Computed values

With isotropic Eliashberg theory in r2SCAN, we obtain for CaLa2Cu6 in P6/mmm a superconducting temperature by isotropic Eliashberg theory in r2SCAN, with any correction for spin-orbit coupling of 0.5 K.
With isotropic Eliashberg theory in r2SCAN, we obtain for Ti4CN3 in Pm-3m a superconducting temperature by isotropic Eliashberg theory in r2SCAN, with any correction for spin-orbit coupling of 5.4 K.
Calculations on NbNiAs2 in Pnma with isotropic Eliashberg theory in r2SCAN yield a superconducting temperature by isotropic Eliashberg theory in r2SCAN, with any correction for spin-orbit coupling of 0.0 K.
Calculations on Ho3N2 in P-3m1 with isotropic Eliashberg theory in r2SCAN yield a superconducting temperature by isotropic Eliashberg theory in r2SCAN, with any correction for spin-orbit coupling of 0.0 K.
With isotropic Eliashberg theory in r2SCAN, we obtain for ZrTi3As4 in P3m1 a superconducting temperature by isotropic Eliashberg theory in r2SCAN, with any correction for spin-orbit coupling of 0.0 K.
With Eliashberg theory (on r2SCAN's linear response, with PBEsol's spin-orbit correction), we obtain for tungsten digermanide in I4/mmm (spin-orbit: if heavy) a superconducting temperature by isotropic Eliashberg theory in r2SCAN, with any correction for spin-orbit coupling of 0.0 K, a superconducting temperature by anisotropic Eliashberg theory in r2SCAN, with any correction for spin-orbit coupling of 0.0 K, an electron-phonon coupling λ of 0.20, a logarithmic mean energy of the phonons that couple in r2SCAN, with any correction for spin-orbit coupling of 17.3 meV, a Sommerfeld coefficient γ in r2SCAN, with any correction for spin-orbit coupling of 1.47 mJ/(mol K²) and a product of λ and the phonons' mean square energy in r2SCAN, with any correction for spin-orbit coupling of 74 meV².
With isotropic Eliashberg theory in r2SCAN, we obtain for cubic Laves phase lanthanum dialuminide in Fd-3m a superconducting temperature by isotropic Eliashberg theory in r2SCAN, with any correction for spin-orbit coupling of 3.1 K.
Calculations on ScHfN2 in P4/mmm (spin-orbit: if heavy) with Eliashberg theory (on r2SCAN's linear response, with PBEsol's spin-orbit correction) yield a superconducting temperature by isotropic Eliashberg theory in r2SCAN, with any correction for spin-orbit coupling of 0.8 K, a superconducting temperature by anisotropic Eliashberg theory in r2SCAN, with any correction for spin-orbit coupling of 1.5 K, an electron-phonon coupling λ of 0.41, a logarithmic mean energy of the phonons that couple of 36.7 meV, a Sommerfeld coefficient γ in r2SCAN, with any correction for spin-orbit coupling of 2.72 mJ/(mol K²) and a London penetration depth without defects in r2SCAN, with any correction for spin-orbit coupling of 34 nm.
Calculations on Ti3ZnN in Cmcm with isotropic Eliashberg theory in r2SCAN yield a superconducting temperature by isotropic Eliashberg theory in r2SCAN, with any correction for spin-orbit coupling of 0.3 K.
With isotropic Eliashberg theory in r2SCAN, we obtain for Ni2Si in Pnma a superconducting temperature by isotropic Eliashberg theory in r2SCAN, with any correction for spin-orbit coupling of 0.0 K.
With Eliashberg theory (on r2SCAN's linear response, with PBEsol's spin-orbit correction), we obtain for Hf3Si in Cmcm (spin-orbit: if heavy) a superconducting temperature by isotropic Eliashberg theory in r2SCAN, with any correction for spin-orbit coupling of 1.0 K, a superconducting temperature by anisotropic Eliashberg theory in r2SCAN, with any correction for spin-orbit coupling of 1.1 K, an electron-phonon coupling λ in r2SCAN, with any correction for spin-orbit coupling of 0.52, a logarithmic mean energy of the phonons that couple in r2SCAN, with any correction for spin-orbit coupling of 11.0 meV, a Sommerfeld coefficient γ in r2SCAN, with any correction for spin-orbit coupling of 10.30 mJ/(mol K²) and a London penetration depth without defects in r2SCAN, with any correction for spin-orbit coupling of 73 nm.
With isotropic Eliashberg theory in r2SCAN, we obtain for Ti3GaN in Cmcm a superconducting temperature by isotropic Eliashberg theory in r2SCAN, with any correction for spin-orbit coupling of 0.3 K.
Calculations on Ru3Rh5 in Pmm2 with isotropic Eliashberg theory in r2SCAN yield a superconducting temperature by isotropic Eliashberg theory in r2SCAN, with any correction for spin-orbit coupling of 1.7 K.
Calculations on BaMg10Ag2 in Fmmm with isotropic Eliashberg theory in r2SCAN yield a superconducting temperature by isotropic Eliashberg theory in r2SCAN, with any correction for spin-orbit coupling of 0.1 K.
With Eliashberg theory (on r2SCAN's linear response, with PBEsol's spin-orbit correction), we obtain for Nb3AuZn in I4mm (spin-orbit: if heavy) a superconducting temperature by isotropic Eliashberg theory in r2SCAN, with any correction for spin-orbit coupling of 0.7 K, a superconducting temperature by anisotropic Eliashberg theory in r2SCAN, with any correction for spin-orbit coupling of 0.7 K, an electron-phonon coupling λ of 0.46, a logarithmic mean energy of the phonons that couple of 15.0 meV, a Sommerfeld coefficient γ in r2SCAN, with any correction for spin-orbit coupling of 8.71 mJ/(mol K²) and a London penetration depth without defects in r2SCAN, with any correction for spin-orbit coupling of 64 nm.
Calculations on Sc2RuSi2 in C2/m with isotropic Eliashberg theory in r2SCAN yield a superconducting temperature by isotropic Eliashberg theory in r2SCAN, with any correction for spin-orbit coupling of 0.5 K.